DFT results

| compound | theory | remark | result |
|---|---|---|---|
| SiH3N(C(CH3)(NCH3))(CH3) adsorbed on Si-terminated NiSi2(111) | rev-vdW-DF2 | - | minimum bond length from adsorbed-species nitrogen to surface silicon 1.92 Å; maximum C–N bond distance in the adsorbate 1.47 Å; adsorbate C–C bond length 1.49 Å; r(N–Si) within the adsorbate 1.80 Å; maximum Si–H bond distance in the adsorbate 1.50 Å |
| SiClN(C(CH3)(NCH3))(CH3) adsorbed on Ni/Si-terminated NiSi(010) (axes b < a < c) | rev-vdW-DF2 | some starts fell apart, so it may be short-lived | minimum bond length from adsorbed-species nitrogen to surface silicon 1.79 Å; minimum bond length from adsorbed-species carbon to surface silicon 1.97 Å; minimum bond length from adsorbed-species silicon to surface nickel 2.30 Å; d_min(Si_ads-Si_surf) 2.36 Å; maximum C–N bond distance in the adsorbate 1.50 Å; adsorbate C–C bond length 1.53 Å |